Calculated properties

gas-phase dissociative electron attachment e⁻ + InMe(NH2) → InMe⁻ + NH2; B2GP-PLYP-D3(BJ)//ωB97X-D3(BJ) (remark: not checked against measurements); minimum energy thermochemically required for the reaction at 0 K 1.47 eV
gas-phase DEA reaction RuF4 + e⁻ → RuF3⁻ + F; ωB97M-V//ωB97X-D3(BJ) (remark: not checked against measurements); minimum energy thermochemically required for the reaction at 0 K 0.29 eV
ionizing collision of an electron with a free ReCl4 molecule producing ReCl3 + Cl⁺ + 2e; CCSD(T)//ωB97X-D3(BJ) (remark: not checked against measurements); minimum energy thermochemically required for the reaction at 0 K 16.03 eV
the gas-phase dissociative ionization e⁻ + Al(CH2Ph)Cl2 → Al(CH2Ph)Cl + Cl⁺ + 2 e⁻; B2GP-PLYP-D3(BJ)//ωB97X-D3(BJ) (remark: not checked against measurements); minimum energy thermochemically required for the reaction at 0 K 17.90 eV
reaction OsO2(g) + e⁻ → OsO⁺(g) + O(g) + 2e⁻; ωB97M-V//ωB97X-D3(BJ) (remark: not checked against measurements; a ground state's spin is unsure); minimum energy thermochemically required for the reaction at 0 K 15.24 eV
H⁻ formation from gaseous AlHI by electron-induced ion-pair dissociation, leaving AlI⁺; PBE0-D3(BJ)//ωB97X-D3(BJ) (remark: not checked against measurements); minimum energy thermochemically required for the reaction at 0 K 9.65 eV
gas-phase dipolar dissociation e⁻ + ReO2(NH2) → ReO2⁻ + NH2⁺ + e⁻; CCSD(T)//ωB97X-D3(BJ) (remark: not checked against measurements; some of this molecule's thresholds have a large triples correction); minimum energy thermochemically required for the reaction at 0 K 13.33 eV
dissociative ionization channel e⁻ + ClO3F → ClO2F⁺ + O + 2e⁻ (gas phase, cation as an ion–neutral complex); CCSD(T)//ωB97X-D3(BJ) (remark: not checked against measurements); minimum energy thermochemically required for the reaction at 0 K 14.45 eV
the gas-phase ion-pair formation e⁻ + SiMeI2 → SiMeI⁺ + I⁻ + e⁻; PBE0-D3(BJ)//ωB97X-D3(BJ) (remark: not checked against measurements); minimum energy thermochemically required for the reaction at 0 K 7.31 eV
ionizing collision of an electron with a free SnCl3(O2CH) molecule producing SnCl2(O2CH) + Cl⁺ + 2e; B2GP-PLYP-D3(BJ)//ωB97X-D3(BJ) (remark: not checked against measurements); minimum energy thermochemically required for the reaction at 0 K 16.33 eV
the gas-phase dissociative electron attachment e⁻ + OsBr2 → OsBr⁻ + Br; CCSD(T)//ωB97X-D3(BJ) (remark: not checked against measurements; includes a large, rough spin-orbit shift); minimum energy thermochemically required for the reaction at 0 K 1.59 eV
gas-phase DEA reaction SF4Cl + e⁻ → SF3Cl⁻ + F; ωB97M-V//ωB97X-D3(BJ) (remark: not checked against measurements); minimum energy thermochemically required for the reaction at 0 K -0.41 eV
gas-phase dissociative electron attachment e⁻ + AlMe2(CH2SiMe3) → AlMe2⁻ + CH2SiMe3; PBE0-D3(BJ)//ωB97X-D3(BJ) (remark: not checked against measurements); minimum energy thermochemically required for the reaction at 0 K 2.69 eV
ionizing collision of an electron with a free SiHCl molecule producing SiH + Cl⁺ + 2e; B2GP-PLYP-D3(BJ)//ωB97X-D3(BJ) (remark: not checked against measurements); minimum energy thermochemically required for the reaction at 0 K 17.24 eV
gas-phase DEA reaction SiF2I2 + e⁻ → SiF2I⁻ + I; ωB97M-V//ωB97X-D3(BJ) (remark: not checked against measurements); minimum energy thermochemically required for the reaction at 0 K 0.15 eV
gas-phase dissociative ionization e⁻ + ZnMe2 → ZnMe + CH3⁺ + 2 e⁻; B2GP-PLYP-D3(BJ)//ωB97X-D3(BJ) (remark: not checked against measurements); minimum energy thermochemically required for the reaction at 0 K 12.85 eV
dissociation of an isolated SnH3F molecule into SnH3 and F⁻ upon capture of a free electron; CCSD(T)//ωB97X-D3(BJ) (remark: not checked against measurements); minimum energy thermochemically required for the reaction at 0 K 1.71 eV
the gas-phase dissociative electron attachment e⁻ + GeMe2(SiH3) → GeMe(SiH3) + CH3⁻; ωB97M-V//ωB97X-D3(BJ) (remark: not checked against measurements); minimum energy thermochemically required for the reaction at 0 K 2.15 eV
fragmentation of a free CuCl molecule into atomic copper and the Cl⁻ anion upon electron capture; B2GP-PLYP-D3(BJ)//ωB97X-D3(BJ) (remark: not checked against measurements); minimum energy thermochemically required for the reaction at 0 K 0.14 eV
ionizing collision of an electron with a free NbO2Br molecule producing NbOBr + O⁺ + 2e; PBE0-D3(BJ)//ωB97X-D3(BJ) (remark: not checked against measurements); minimum energy thermochemically required for the reaction at 0 K 20.33 eV
gas-phase electron-impact dissociative ionization ZrF4(NH3) + e⁻ → NH3⁺ + ZrF4 + 2e⁻; r2SCAN-D4//ωB97X-D3(BJ) (remark: not checked against measurements); minimum energy thermochemically required for the reaction at 0 K 10.87 eV
the gas-phase ion-pair formation e⁻ + ScHCl2 → ScCl2⁺ + H⁻ + e⁻; PBE0-D3(BJ)//ωB97X-D3(BJ) (remark: not checked against measurements); minimum energy thermochemically required for the reaction at 0 K 9.37 eV
dissociation of an isolated GeF2Cl molecule into GeF2 and Cl⁻ upon capture of a free electron; ωB97M-V//ωB97X-D3(BJ) (remark: not checked against measurements); minimum energy thermochemically required for the reaction at 0 K -2.03 eV
process e⁻ + Rh(SiH3)(CO)4 → Rh(SiH3)(CO)3⁻ + CO (DEA, gas phase); PBE0-D3(BJ)//ωB97X-D3(BJ) (remark: not checked against measurements); minimum energy thermochemically required for the reaction at 0 K -0.82 eV